DFT (LDA) gives a neutral vacancy on the Cu sublattice (next to 8 Al and 2 Cu) in RhCu<sub>3</sub>Al<sub>8</sub> (C2) (relative to the pure elements, supercell of 36 atoms) (remark: doubtful: it includes the strain energy of another functional's geometry) an energy of formation of 1.29 eV. r2SCAN+D3(BJ) predicts that Ga6AsP3Sb2 (P1) (remark: doubtful: it includes the strain energy of another functional's geometry) has an alloy formation enthalpy from the Imm2 parent compounds Ga<sub>3</sub>As<sub>2</sub>Sb and Ga<sub>3</sub>P<sub>2</sub>Sb of 1.336 meV atom⁻¹. hybrid DFT (HSE06) gives a 2D slab of 2H-WSSe (P6<sub>3</sub>mc) (thickness of 3 layers) (remark: doubtful) an electron affinity (EA) of 3.13 eV. HSE06@PBE predicts that a Ba<sub>2</sub>AgSb(110) slab (Fm-3m) (8.9 Å thin film) (remark: doubtful: the step to a band edge, which was taken from another method's bands, may not hold here) has a calculated minimum direct band gap of 0.578 eV.